Simulation summary

## aluminum thiophosphate in I-4, +0.5% biaxial strain in the (001) plane
DFT (r2SCAN) results
lowest Γ-point phonon frequency excluding acoustic modes (imaginary reported as negative): 110.0 1/cm
average lattice thermal conductivity at 300 K: 8.987 W m⁻¹ K⁻¹
lattice thermal conductivity κ_⊥ (normal to c) at 300 K: 8.435 W m⁻¹ K⁻¹
lattice thermal conductivity parallel to c (300 K): 10.09 W m⁻¹ K⁻¹
average κ_L at 300 K (isotopically pure): 9.069 W m⁻¹ K⁻¹

## BaNiF6 in R-3m, +2% uniaxial strain along [1-100], other dimensions held
WC results
energy difference ΔE with respect to the unstrained lattice: 0.455 meV per atom
uniaxial stress σ (positive in tension): 1.321 GPa

## Sr2SbSnP in P2_1/m, on the lattice of Sr2SbSnAs
HISS results
theoretical band gap E_g: 0.9 eV

## Cu3GaS4 in I-42m
DFT (PBEsol) results
bulk resistivity at room temperature: 25 uOhm cm